Simulation summary

## monoclinic HfO2 (P21/c), Al on Hf's site next to La on Hf's site, charge -2, atom: O with 1 Al at 1.83 Å, 1 Hf at 2.06 Å and 1 La at 2.30 Å, 1.8 Å from the defect
r2SCAN ΔSCF results
remark: such values missed their lab check
core-level O 1s binding-energy shift (relative to the same site in the perfect crystal): -1.03 eV
core-level O 1s binding-energy shift (relative to the mean over O's sites in the perfect crystal): -1.27 eV
initial-state part of the O 1s shift (relative to the same site in the perfect crystal): -1.14 eV
final-state (screening) part of the O 1s shift (relative to the same site in the perfect crystal): 0.11 eV

## reaction 2 AlH3(N(CH3)3)(g) + NiCp(NO)(g) → NiAl(s) + AlCp(g) + 2 N(CH3)3(g) + 1/2 H2(g) + NH3(g) + H2O(g)
optB88-vdW//rev-vdW-DF2 results
remark: this method missed its lab check, putting depositions too far uphill
electronic reaction energy: -3.40 eV
reaction free energy with each gas at 1 bar (200 °C): -4.71 eV
reaction free energy with each gas at 1 bar (300 °C): -5.04 eV
reaction free energy with each gas at 1 bar (400 °C): -5.37 eV

## Pca2₁ HfO2 with 6.25% Y on cation sites, compensated by vacancies on 1.56% of O sites, Hf30Y2O63 SQS supercell, one configuration, matched to the polar phase's (001) plane at -2% biaxial strain, own lowest-energy orientation
DFT (LDA) results
remark: not checked against measurements
shortest edge of the pseudocubic cell: 4.893 Å
middle edge of the pseudocubic cell: 5.090 Å
longest edge of the pseudocubic cell: 5.217 Å

## a-In-Zn-O (cation ratio In:Zn = 5:1), O atom (bonded to 3 In; to 4 In without the defect; 1.88 Å from the defect) at interstitial H (charge +1; as a hydroxyl; nearest metals In at 2.6 Å, In at 2.6 Å, In at 2.6 Å, In at 2.8 Å and In at 3.4 Å)
LAK on r2SCAN geometries results
remark: such values missed their lab check; a learned potential made the glass
quadrupole coupling C_Q of ¹⁷O: 3.10 MHz

## amorphous InGaZnO4 surface with 6.9 OH groups per square nanometer, reaction OH* + HCOOH → O2CH* + H2O (surface group's replacement), 1.16 nm² surface cell
r2SCAN+rVV10 results
remark: not checked against measurements; one patch of a glass that a learned potential made
reaction energy (from the separated reactants to the separated products): -0.52 eV
reaction energy (from the separated reactants to the adsorbed products, before desorption): -1.34 eV
desorption energy of the gaseous product: 0.82 eV

## HF2⁻-induced splitting of SiF3-OSi(OH)F2 (SiO2 model cluster) at its Si–O bond under aqueous conditions, explicit solvation by 3 further H2O, 1 mol dm⁻³ etchant, by an associative mechanism
ωB97M-V/C-PCM//B3LYP-D4 results
remark: this method missed its lab check; the change with temperature is unreliable
log10 of the Eyring rate per bond in s⁻¹ (80 °C, 1 mol/L of etchant): 8.7

## reaction Ir(MeCp)(cod)* → Ir(cyclo[CCH2CH2CHCHCH2CH2CH])(MeCp)* + H* on Ir(211) precovered with 5.5 H per nm², 1.82 nm² cell, cod: 1,5-cyclooctadiene
RPBE//rev-vdW-DF2 results
remark: the barrier may be far too high, as the path may not begin at the reactant's lowest pose; it binds differently on the clean surface
energy of the transition state less that on the clean surface, both relative to the gas: 1.86 eV

## RuO(ads) → Ru(ads) + O(ads) on mixed Al/Ru-terminated RuAl(110)
harmonic transition-state theory on optB88-vdW//rev-vdW-DF2 results
remark: the same calculation in rev-vdW-DF2 missed its lab check on barriers
log10 of the forward rate constant in s⁻¹ (200 °C): 10.4
log10 of the forward rate constant in s⁻¹ (300 °C): 10.7
log10 of the forward rate constant in s⁻¹ (400 °C): 10.9
log10 of the backward rate constant in s⁻¹ (300 °C, per site at unit coverages): 6.4

## β-Si3N4(0001) (NH2: 6.0 nm⁻², NH: 6.0 nm⁻²), band of the free N-H stretch of hydrogen-bonded NH2 bonded to Si (the lower in wavenumber of 2 such; one mode per cell) at the reacting site before the step N-H* + N-Hf(NH2)3* → (N)2Hf(NH2)2* + NH3 (earlier: HfCl4 binds at N-H and loses Cl as HCl, then NH3 replaces the grafted group's Cl with NH2, releasing HCl (three times)), 1.5 nm² supercell
r2SCAN+rVV10 results
remark: such values missed their lab check in r2SCAN+rVV10
harmonic wavenumber: 3522 cm-1
harmonic wavenumber with D in place of H: 2583 cm-1

## initially unpassivated palladium (111) surface with oxygen adsorbed to an areal density of 1.3 atoms/nm², surface unit cell of 0.79 nm²
r2SCAN+rVV10 results
remark: its electronic state is in doubt; r2SCAN+rVV10's magnetism here may be an artefact; this method missed its lab check on level shifts
work function: 5.45 eV
change in work function from the unmodified surface: 0.19 eV

## oxidative addition reaction Pt(CH3)2(CO)2 + GeH4 → PtH(GeH3)(CH3)2(CO)2 in the gas phase
CCSD(T)//ωB97X-D3(BJ) results
remark: the same calculation in ωB97M-V missed its lab check on transition metals' reaction enthalpies
reaction enthalpy at 298 K: 16.0 kJ/mol

## a-In-Ga-O (cation ratio In:Ga = 1:5), O atom (bonded to 1 In and 2 Ga; 2.62 Å from the defect) at interstitial H (charge +1; as a hydroxyl; nearest metals Ga at 2.4 Å, Ga at 2.5 Å, In at 2.5 Å, Ga at 2.7 Å and Ga at 3.3 Å)
LAK on r2SCAN geometries results
remark: such values missed their lab check; a learned potential made the glass
quadrupole coupling C_Q of ¹⁷O: -3.69 MHz